Simulation summary

Compound & System & Theory & Remark & Intrinsic activation energy of the surface step, from the adsorbed reactant [eV] & Apparent activation energy relative to the gas-phase reactant [eV] & E$_{TS}$(covered) − E$_{TS}$(clean), both relative to the gas phase [eV] \\
\hline
the reaction Ir(hfac)(CO)2* → Ir(CF3C(O)CC(CF3)O)(CO)2* + H* on Ir(111) precovered with 1.2 hfac per nm² & 1.61 nm² cell, hfac: hexafluoroacetylacetonate & rev-vdW-DF2 & this method missed its lab check on clean surfaces' barriers & 0.84 & -2.01 & -0.22 \\